First-principles data

compound, space group, method, net spin moment [μ_B/atom]
Na2CrOsO6, R-3, r2SCAN, 0.20
monoclinic Al2Si2O5F4, "Cm, No. 8", r2SCAN, 0.00
tetragonal Tl3CdCs, "P4/nmm, No. 129", r2SCAN, 0.00
rhombohedral Al4NiCeGe2, "R-3m, No. 166", r2SCAN, 0.01